4H-SiC (space group P63mc), Ti on C's site, 4H polytype, hexagonal (h) C site, charge +2, Ti relaxed off the site, like an interstitial beside a vacancy by hybrid DFT (HSE06) (remark: from a small supercell, whose images affect the defect strongly) => Ti–C distance for the 2 nearest C atoms among the neighbors of Ti and of its initial site 2.13 Å, Ti–C stretching force constant for the 2 nearest C atoms among the neighbors of Ti and of its initial site 7.9 eV/Å², interatomic distance between Ti and the closest of the silicon atoms neighboring it or its unrelaxed position 2.22 Å, Ti–Si bond-stretching force constant (closest Si atom among the neighbours of Ti and of its original site) 16.4 eV/Å², length of each of the 2nd through 3rd shortest Ti–Si contacts, counting neighbors of Ti and of its unrelaxed position 2.32 Å, Ti–Si stretching force constant for the 2nd to 3rd nearest Si atoms among the neighbors of Ti and of its initial site 12.4 eV/Å²
amorphous InGaZnO4 of low density (4.75 g/cm³), Zn atom (bonded to 4 O; 3.60 Å from the defect) at an O vacancy holding one H (charge +1; as H on metal; the missing O was bonded to 1 In and 3 Zn; nearest metals Zn at 1.9 Å, In at 1.9 Å, Zn at 2.0 Å, Zn at 3.1 Å and Zn at 3.2 Å) by DFT (r2SCAN) (remark: such values missed their lab check; a learned potential made the glass) => ⁶⁷Zn NMR quadrupolar coupling parameter C_Q 38.4 MHz, asymmetry η_Q of the quadrupole coupling tensor 0.40
BN (space group F4̄3m), O on N's site at the intrinsic stacking fault on (111), charge state +1 by DFT (r2SCAN) => Q_Bader(O), site nearest the fault plane -1.57 e, distance between oxygen and its closest atom, for O on the site nearest the fault plane 1.648 Å, Bader charge of O far from the fault -1.57 e, nearest-neighbor distance of O far from the fault 1.644 Å
diamond cubic Si (space group Fd3̄m), B–Au defect pair (B_{Si}–Au_{Si}), spin-1/2 defect with charge +1 in a roughly C_3v configuration by r2SCAN on HSE06 geometries (remark: sensitive to the k-mesh) => total spin population on the Au atoms 0.12 electrons, total spin population on the B atoms 0.27 electrons, total spin population on the Si atoms 0.61 electrons
amorphous SiO2 with 4.1 OH per nm², reaction O-[C5H13O2Si]* + Hf(OtBu)4 → O-Hf(OtBu)3* + [C5H13O2Si]OtBu (Hf(OtBu)4 = tetrakis(tert-butoxo)hafnium) at a full inhibitor layer of trimethoxy(propyl)silane (bound by Si(nPr)(OMe)3 + H* → SiC5H13O2* + CH4O; 2.8 per nm²), less one molecule per cell,, 1.45 nm² cell by rev-vdW-DF2//r2SCAN+rVV10 (remark: not checked against measurements; an unconfirmed saddle; crowded by its periodic images; one patch of a glass that a learned potential made; the slab has a lower form) => barrier height measured from the adsorbed state 2.59 eV
pair of neutral K and Br atoms in vacuum, CM-frame energies, classical scattering off the repulsive wall of the lowest electronic state found by scalar-relativistic Hartree-Fock (remark: not checked against measurements) => momentum-transfer cross section at 100 eV 4.36 Å², momentum-transfer cross section at 300 eV 2.48 Å², momentum-transfer cross section at 1000 eV 1.17 Å², momentum-transfer cross section at 3000 eV 0.567 Å²
otherwise H-covered Ge(001) with a (2×1) reconstruction, reaction Si2H5* → SiH* + SiH4(g) (elimination from an adsorbed fragment; the group's SiH3 leaves with one of its own H atoms) at the two atoms of one dimer (Ge-Si2H5 and Ge-H), 2.56 nm² simulation cell by HSE06-D3(BJ)//r2SCAN+rVV10 (remark: not checked against measurements) => ΔE to the non-interacting products (reaction energy) 2.01 eV, ΔE_rxn (adsorbed products, before desorption) 1.66 eV, desorption energy of the gaseous product 0.35 eV
m-HfO₂ (1̄01) slab in vacuum (P21/c, 8 cation layers), each face with 1 extra O in peroxide form per 35 Å² surface cell by r2SCAN+rVV10 (remark: the same calculation in HSE06 missed its lab check; the k-mesh can miss a band edge) => ionisation potential from the bulk valence band maximum averaged over the two faces 8.37 eV
bare (111)-oriented copper surface, S atom (bonded to H and C, and to Cu of the surface) of intact adsorbed BuSH, 1.14 nm⁻² coverage by RPBE ΔSCF on r2SCAN+rVV10 geometries (remark: not checked against measurements) => core-level S 2p3/2 binding-energy shift (relative to S bonded to H and C in gaseous BuSH, after adding the adsorbate-free surface's work function) -0.79 eV
amorphous phase of In-Ga-Zn-O with 3:1:2 cation stoichiometry, Ga atom (with a share of the trapped electrons; neighbours O at 1.86, 1.88 and 1.97 Å; nearest metal In at 2.59 Å; 2.98 Å from the defect) at an O vacancy holding one H (charge -1; as H on metal; the missing O was bonded to 2 In and 1 Ga; nearest metals In at 2.0 Å, In at 2.3 Å, Ga at 2.4 Å, Ga at 3.0 Å and Zn at 3.5 Å) by LAK on r2SCAN geometries (remark: such values missed their lab check; a learned potential made the glass; metals trap two of the electrons, and in HSE06 such forms are almost never as stable as charge +1; the sign means little, as η is near 1) => NQCC C_Q for Ga-71 17.3 MHz, asymmetry η_Q of the quadrupole coupling tensor 0.96
RhCl(PF₃)₂(ads) on NH-precovered Rh(111) with a NH areal density of 5.7 × 10^14 cm⁻², periodic surface cell of 1.57 square nanometres by optB88-vdW//rev-vdW-DF2 (remark: the same calculation in rev-vdW-DF2 missed its lab check on clean surfaces; it may split as it lands) => change in adsorption energy relative to the clean surface (positive = weaker binding) 0.16 eV
gas-phase ligand-exchange reaction NbI₅ + Al(CH₃)₃ → Nb(CH₃)I₄ + Al(CH₃)₂I by PW6B95-D3(BJ)//ωB97X-D3(BJ) (remark: not checked against measurements) => H(products) − H(reactants) at 298 K -25.9 kJ mol⁻¹
the gas-phase dissociative electron attachment e⁻ + n-C3F7 → C2F4⁻ + CF3, parent molecule: heptafluoropropyl radical by PBE0-D3(BJ)//ωB97X-D3(BJ) (remark: not checked against measurements) => E_th (thermochemical, 0 K) 1.76 eV
Ru (0001), bare, H2O adsorbed on a full inhibitor layer of butanal (bound by butanal → C4H7O* + ½ H2; 3.8 per nm²), in-plane cell area 1.57 nm², pressure of the gas 10 Pa by transition-state theory on rev-vdW-DF2//r2SCAN+rVV10 (remark: r2SCAN+rVV10 missed its lab check on layers' densities and losses; includes a rearrangement of the surface) => log10(θ) at adsorption-desorption equilibrium for the intact molecule, 250 °C, reactions ignored -9.5
bare (110)-oriented molybdenum surface, Si atom (bonded to C and 3 Cl) of intact adsorbed Si(nPr)Cl3, 0.89 nm⁻² coverage by RPBE ΔSCF on r2SCAN+rVV10 geometries (remark: not checked against measurements; at best metastable, as a reacted form is lower) => core-level Si 2p3/2 binding-energy shift (relative to Si bonded to C and 3 Cl in gaseous Si(nPr)Cl3, after adding the adsorbate-free surface's work function) -1.55 eV
m-HfO₂ (001) slab in vacuum (P21/c, 6 cation layers), 2×1 cell, bare, doped with 1 Ti for Hf per 53 Å² cell, dopants in the middle layers by r2SCAN+rVV10 (remark: not checked against measurements; the k-mesh can miss a band edge) => mean IE of the two faces 7.40 eV, electron affinity referenced to the mean vacuum level of the two surfaces 4.34 eV, calculated E_gap (counting any surface states) 3.06 eV